Calculated properties

- GdPdSb (P63mc), (10-10) surface, 11.8 Å film: DFT-PBEsol work function φ 4.5 eV
- La2RhAs2(11-20) (P63/mmc, #194), d_slab = 8.5 Å: DFT-HSE06 work function φ 3.7 eV
- CaLa, (110) film, about 10 Å thick ({100} on the underlying cubic axes), with Sr for the outermost Ca: DFT-r2SCAN work function φ 2.7 eV
- Hf2Ge(101) (I4/mcm, #140), d_slab = 10.2 Å: DFT-HSE06 work function φ 3.5 eV
- ZrTiPd(110) (P4/mmm, #123), d_slab = 9.0 Å: DFT-HSE06 work function φ 3.7 eV
- Sc3IrGa2Al3 (P-62m), (10-10) surface, 23.0 Å film: DFT-HSE06 work function φ 3.7 eV
- AuZn5(10-10) (P-62m, #189), d_slab = 12.4 Å: vdW-DF-C09 work function φ 3.1 eV
- TaIr5(100) (Cmmm, #65), d_slab = 3.9 Å: DFT-PBEsol work function φ 5.1 eV
- MnNi5, thin (10-10)-oriented layer, t_film ≈ 7 Å, surface ∥ parent {11-20}_hex, Co replacing the outermost Ni: DFT-HSE06 work function φ 4.2 eV
- Hf3C2O(100) (C2/m, #12), d_slab = 9.7 Å: DFT-r2SCAN work function φ 2.9 eV
- RuIr4(100) (I4/m, #87), d_slab = 9.0 Å: DFT-r2SCAN work function φ 5.1 eV
- Sc2Cu2Bi(101) (P4/mbm, #127), d_slab = 6.7 Å: DFT-r2SCAN work function φ 3.1 eV
- SrPd2Au4(100) (I4/mmm, #139), d_slab = 7.0 Å: r2SCAN+SOC work function φ 4.5 eV
- PdAuBi6 (R-3), (11-20) surface, 10.5 Å film: DFT-PBEsol work function φ 4.1 eV
- NbMoN(100) (P4/nmm, #129), d_slab = 7.7 Å: TM work function φ 3.8 eV
- RhIn2, thin (10-10)-oriented layer, about 13 Å thick, with magnesium in place of the outermost indium: HSE12s work function φ 3.6 eV